| formula | symmetry | system | method | remark | result |
|---|---|---|---|---|---|
| reaction NbO2F⁺(g) → NbOF⁺(g) + O(g) | - | - | ωB97M-V//ωB97X-D3(BJ) | not checked against measurements | dissociation energy at 0 K 3.85 eV |
| molybdenum phosphide | P-6m2, #187 | free-standing 0.8 nm thick (0001) film, thickness 5 atomic layers, two Mo-terminated surfaces, plus an ordered top-side O adlayer, areal density 5.5 at./nm², T = 300 K, I ∥ [1-100] | DFT (r2SCAN) | not checked against measurements | ballistic conductance per width (Fermi level shifted by -0.2 eV) 7.65 G₀/nm; ballistic conductance per width (Fermi level shifted by -0.1 eV) 7.88 G₀/nm; ballistic conductance per width (Fermi level shifted by +0.1 eV) 4.41 G₀/nm; ballistic conductance per width (Fermi level shifted by +0.2 eV) 4.39 G₀/nm |
| SiH2Cl2 on Si-terminated Mo5Si3(110) | - | - | RPBE//rev-vdW-DF2 | the same calculation in rev-vdW-DF2 missed its lab check on binding energies | harmonic free energy of adsorption at 10 Pa (200 °C) 0.76 eV; harmonic free energy of adsorption at 10 Pa (300 °C) 1.01 eV; harmonic free energy of adsorption at 10 Pa (400 °C) 1.26 eV |
| near-interface V_O, SiO2 on the polar faces of GaN | - | N-face (000-1) GaN/a-SiO2 interface 2, site 4.8 Å into the SiO2, bonded to 2 Si | TASK | one site in one model; a metastable level in HSE06; a nearby site is lower; a lower state of another sort isn't counted; the same calculation in HSE06 missed its lab check | transition level above valence band of GaN (+2/+1) 0.93 eV |
| an isolated pair of neutral Rh and Os atoms | - | lowest electronic state found, relative to the separate atoms | scalar-relativistic LDA | not checked against measurements; lacks spin-orbit coupling, which matters here | interaction energy (1.1 Å apart) 139.2 eV; interaction energy (1.2 Å apart) 81.57 eV; interaction energy (1.3 Å apart) 46.29 eV; interaction energy (1.4 Å apart) 24.78 eV; interaction energy (1.5 Å apart) 11.79 eV; interaction energy (1.6 Å apart) 4.094 eV |
| two-atom system of uncharged Nb and Pt in free space | - | b = 0 trajectory on the lowest electronic state found, as a function of relative translational energy | scalar-relativistic r2SCAN | not checked against measurements; lacks spin-orbit coupling, which matters here | distance of closest approach (at 1 eV) 1.740 Å; distance of closest approach (at 3 eV) 1.691 Å; distance of closest approach (at 10 eV) 1.576 Å; distance of closest approach (at 30 eV) 1.408 Å; distance of closest approach (at 100 eV) 1.178 Å |
| β-Si3N4(10-10) surface with 4.5 NH2 and 4.5 NH groups per nm² | - | surface N atom (bonded to 2 H and Si, and to Hf of the adsorbate; donating an H bond to N; level with the adsorbate-free surface's top heavy atom) beside the adsorbed product of the step N-H* + Hf(NMe2)4 → N-Hf(NMe2)3* + HNMe2, adsorbed at an areal density of 0.76/nm² | HSE06 ΔSCF on r2SCAN+rVV10 geometries | its lab check passed, but had no case like this; the product may have lower forms | core-level N 1s binding energy (from the vacuum level of the adsorbate-free surface, calibrated to one measured line) 402.69 eV; core-level N 1s binding-energy shift (relative to the substrate's own line) 1.29 eV |
| hydroxylated monoclinic HfO2(-111), with 2.3 terminal OH and 2.3 bridging OH per nm² | - | reaction OH* + CF3COOH → O2CCF3* + H2O (surface group's replacement), 1.31 nm² cell | r2SCAN+rVV10 | - | zero-point correction to the reaction energy (from the separated reactants to the separated products) -0.08 eV |
| IGZO | P2/m, #10 | vacancy–silicon complex (v_O–Si_Ga), cation-ordered cell, minimum-energy defect configuration for every charge state | hybrid DFT (HSE06) | the pair may not be bound; an unsure charge correction; not checked against measurements | relaxation volume (charge +3, Fermi level at the valence band top) 9.0 Å³; relaxation volume (charge +3, Fermi level at the conduction band bottom) 20.1 Å³ |
| H-covered 2×2 GaN(0001) with adsorbed N adatoms | - | neutral O atom on N's site, lateral cell area of 1.05 nm² | HSE06-D3(BJ)//r2SCAN+rVV10 | r2SCAN+rVV10 missed its lab check; the polar slab has an unscreened field | segregation energy from the sixth atomic layer to the second atomic layer (negative if favourable) -0.78 eV; segregation energy from the sixth atomic layer to the fourth atomic layer (negative if favourable) -0.33 eV |
| an N dangling bond (backed by three Ga) near the interface of Si3N4 on the polar faces of GaN | - | 0.9 Å into the GaN from interface 2, the N face, (000-1), of GaN against Si3N4, total charge 0, reaction: N-H + H′2 → N-H′ + HH′ | RPBE + transition-state theory with a kT/h prefactor | one path at one site in one model; not checked against measurements | log10 of the zero-point-corrected forward rate per second (at 125 °C) -12.6; log10 of the zero-point-corrected forward rate per second (at 400 °C) -2.0; log10 of the zero-point-corrected reverse rate per second (at 125 °C) -3.1; log10 of the zero-point-corrected reverse rate per second (at 400 °C) 3.7 |
| a regular In-O bond near the interface of amorphous Al2O3 on amorphous InGaZnO4 | - | 3.3 Å into the amorphous InGaZnO4 from interface 2, total charge 0, reaction: In-O + NH3 → In-NH2 + H-O | DFT (r2SCAN) | one path at one site in one model; only H's modes are counted; not checked against measurements | zero-point correction to the forward barrier (with hydrogen) -0.059 eV; zero-point correction to the forward barrier (with deuterium) -0.042 eV; zero-point correction to the reverse barrier (with hydrogen) -0.014 eV; zero-point correction to the reverse barrier (with deuterium) -0.010 eV; zero-point correction to the reaction energy (with hydrogen) -0.045 eV; zero-point correction to the reaction energy (with deuterium) -0.032 eV |
| HfZrO4 | Pc | Ag on Hf's site, polar orthorhombic phase, Hf and Zr in alternate (001) planes, charge -3, atom: Hf with 7 O at 1.95 to 2.27 Å, 3.7 Å from the defect | PBEsol ΔSCF on r2SCAN geometries | such values missed their lab check, which had only other elements; the frozen core may make Hf's shifts 10 to 20% too large | core-level Hf 4f binding-energy shift (relative to the perfect crystal) -0.65 eV |
| dried amorphous SiO2, with strained, exposed Si and 1.4 free OH per nm² | - | S atom (bonded to H and C, and to Si of the surface) of intact adsorbed MeSH, coverage 0.69 per nm² | PBEsol ΔSCF on r2SCAN+rVV10 geometries | its lab check passed, but had no case like this; one small patch, and a learned potential made the glass; the surface is metastable, as it has a lower form | core-level S 2p3/2 binding energy (from the vacuum level of the adsorbate-free surface, calibrated to one measured line) 171.13 eV |
| reaction AlH(iPr-amd)* → Al(iPr-amd)* + H* on Al/Co-terminated CoAl(110) | - | iPr-amd: N,N'-diisopropylacetamidinate | r2SCAN+rVV10//rev-vdW-DF2 | this method puts whole depositions too far uphill; the slab's lower magnetic state isn't used | reaction energy (each species adsorbed separately) -0.01 eV |
| clean Si(001)-2×1 | - | reaction GeH2(g) → GeH2* (addition to dangling bonds; the Ge atom bridges the two sites) at neighbouring atoms of two dimers in one row (bare Si and bare Si), 2.36 nm² cell | RPBE//r2SCAN+rVV10 | not checked against measurements; a state with two lone dangling bonds may have a lower, spin-polarized form | reaction energy (from the separated reactants to the product) -2.13 eV |
| amorphous indium-zinc oxide (1:2 In:Zn) | - | In atom (neighbours O at 2.07, 2.14, 2.17 and 2.33 Å; nearest metal Zn at 3.01 Å; 2.53 Å from the defect) at an O vacancy (charge +1; the missing O was bonded to 1 In and 3 Zn; nearest metals Zn at 1.9 Å, Zn at 2.5 Å, In at 2.5 Å, Zn at 2.7 Å and Zn at 3.0 Å) | LAK on r2SCAN geometries | a learned potential made the glass; this form is never the stable one in HSE06 | net s spin on the atom (in its PAW sphere) 0.061 electrons; net p spin on the atom (in its PAW sphere) 0.054 electrons; net d spin on the atom (in its PAW sphere) 0.004 electrons |
| amorphous oxide with a metal composition of In:Ga:Zn = 1:3:6 | - | Zn atom (bonded to 4 O at 1.86 to 2.15 Å), defect-free, melt-quenched sample 1 | r2SCAN with semicore states | such values missed their lab check; a learned potential made the glass | quadrupole coupling C_Q of ⁶⁷Zn -28.9 MHz |
| free-standing (001) slab of polar orthorhombic (Pca21) ZrO2 with 6 cation layers | - | [001] polar axis, 1×2 in-plane cell, 3 OH⁻ per 53 Å² cell bound to the positive side, each balanced by one H⁺ bound to the negative side | HSE06 on r2SCAN+rVV10 geometries | not checked against measurements; includes the effect of the field from its faces' net charge | excess energy per surface area (mean of both faces, relative to the crystal and free H2O at 0 K) 0.744 J/m²; energy relative to the bulk monoclinic (P21/c) phase and free H2O at 0 K 269.4 meV per cation |
| two-atom system of uncharged Ge and As in free space | - | b = 0 trajectory on the lowest electronic state found, as a function of relative translational energy | scalar-relativistic PBE0 | not checked against measurements | distance of closest approach (at 1000 eV) 0.588 Å; distance of closest approach (at 3000 eV) 0.4094 Å |
| Si–O bond cleavage in Si(OSiH3)2F-OSiH3 (SiO2 cluster model) by two HF molecules in aqueous solution | - | reactants plus 3 explicit H2O, preformed etchant complex conc. 1 M, associative mechanism | LC-ωPBE-D3(BJ)/SMD//B3LYP-D4 | this method missed its lab check; the change with temperature is unreliable | log10 of the Eyring rate per bond in s⁻¹ (80 °C, 1 mol/L of preassociated etchant) 1.7 |
| Re at the (10-12)[1-210] symmetric tilt grain boundary of hcp Ru | - | one Ru atom replaced by solute per 0.69 nm² of GB, 1.3 Å from the boundary plane | DFT (r2SCAN) | this method missed its lab check | segregation energy from a substitutional site in bulk Ru (negative if bound) -0.05 eV |
| protonolysis reaction TaBr5(g) + CH3OH(g) → Ta(CH3O)Br4(g) + HBr(g) | - | - | transition-state theory with Eckart tunneling on ωB97M-V//ωB97X-D3(BJ) | this method missed its lab check on rates; overstated, as the saddle lies below the reactants | log10 of the rate constant in cm³ molecule⁻¹ s⁻¹ (100 °C, high-pressure limit) -12.9; log10 of the rate constant in cm³ molecule⁻¹ s⁻¹ (200 °C, high-pressure limit) -13.2; log10 of the rate constant in cm³ molecule⁻¹ s⁻¹ (300 °C, high-pressure limit) -13.3; log10 of the rate constant in cm³ molecule⁻¹ s⁻¹ (400 °C, high-pressure limit) -13.3 |
| wurtzite GaN with Mg on 6.25% of the cation sites and W on 2.08% of the cation sites | - | stress-free, one quasi-random Ga44Mg3WN48 cell | DFT-PBEsol | not checked against measurements | lattice constant a 3.201 Å; lattice constant c 5.196 Å |
| Heusler MgNi2In | Fm-3m, #225 | - | DFT (r2SCAN) | not checked against measurements | share of the projected density of states at the Fermi level (Mg s orbitals) 2 %; share of the projected density of states at the Fermi level (Mg p orbitals) 1 %; share of the projected density of states at the Fermi level (Ni s orbitals) 6 %; share of the projected density of states at the Fermi level (Ni p orbitals) 3 %; share of the projected density of states at the Fermi level (Ni d orbitals) 64 %; share of the projected density of states at the Fermi level (In s orbitals) 3 % |
| the aqueous cleavage of the Si-O bond of Si(CH3)(OH)2-OSiH3 (a cluster model of a low-k organosilicate) by H2PO4⁻ | - | 3 further explicit waters, etchant at 1 mol/L, associative path | ωB97M-V/SMD//B3LYP-D4 | this method missed its lab check | gas-phase electronic part of the Gibbs energy barrier at 25 °C -67.5 kJ/mol; continuum solvation part of the Gibbs energy barrier at 25 °C 86.6 kJ/mol; zero-point part of the Gibbs energy barrier at 25 °C -0.8 kJ/mol; thermal enthalpy part of the Gibbs energy barrier at 25 °C -1.0 kJ/mol; entropic (-TΔS) part of the Gibbs energy barrier at 25 °C 55.5 kJ/mol |
| rhodium metal | Fm-3m, #225 | free-standing 0.83 nm diameter [100] nanowire, 15 atoms/cell | DFT (r2SCAN) | magnetic here, unlike the bulk, perhaps spuriously; functionals differ widely on its moments; a lower magnetic state may have been missed | density of states at the Fermi level 1.23 states/(eV atom) |
| second transition state in the aqueous cleavage of the Si-N bond of Si(OPO(OH)2)(OH)2-NHSiH3 (a cluster model of nitride in phosphoric acid) by HF with H3O⁺ | - | 3 further explicit waters, etchant at 1 mol/L, its parts already together, associative path; at this point: Si-N breaks | B3LYP-D4/C-PCM | - | Si-N distance (bond to the leaving group) 2.578 Å; magnitude of the imaginary frequency 118 cm-1 |
| amorphous oxide with a metal composition of In:Ga:Zn = 2:1:3 | - | In atom (neighbours O at 2.07, 2.09 and 2.12 Å; nearest metal In at 3.22 Å; 1.4 Å from the defect) with the most spin in its sphere at an O vacancy (charge +1; the missing O was bonded to 1 In and 2 Zn; nearest metals In at 1.4 Å, Zn at 2.5 Å, Zn at 2.8 Å, In at 3.0 Å and Zn at 3.2 Å) | LAK on r2SCAN geometries | a learned potential made the glass; this form is never the stable one in HSE06 | net s spin on the atom (in its PAW sphere) 0.136 electrons; net p spin on the atom (in its PAW sphere) 0.094 electrons; net d spin on the atom (in its PAW sphere) 0.000 electrons |
| α-aluminum oxide | R-3c, #167 | molybdenum interstitial, at the chemical-potential limit giving the lowest formation energy, Δμ(Mo) = 0 eV (elemental reference) | r2SCAN with HSE06 band edges | a lower state may be missing; an unsure finite-size correction; the guest may have taken a host atom's site; not checked against measurements | formation energy with Fermi level at valence band top (charge +5) -7.54 eV; formation energy with Fermi level at valence band top (charge +4) -6.30 eV; formation energy with Fermi level at valence band top (charge +3) -3.85 eV; formation energy with Fermi level in mid gap 8.31 eV |
| substitutional Si_(1−x)Pb_x (Fd-3m, x = 3.12%, [Pb] = 1.5×10²¹ cm⁻³) | - | neutral dopants on a regular lattice, r2SCAN cell of the dopant-free crystal, SOC off | HSE06 on r2SCAN geometries | not checked against measurements; other states lie between the host-like edges | calculated gap between the doped cell's filled and empty bands (at the sampled k-points) 0.917 eV |
| two-atom system of uncharged Na and Rb in free space | - | b = 0 trajectory on the lowest electronic state found, as a function of relative translational energy | scalar-relativistic CCSD(T) | not checked against measurements | distance of closest approach (at 1 eV) 2.268 Å; distance of closest approach (at 3 eV) 1.950 Å; distance of closest approach (at 10 eV) 1.600 Å; distance of closest approach (at 30 eV) 1.287 Å; distance of closest approach (at 100 eV) 0.942 Å; distance of closest approach (at 300 eV) 0.698 Å |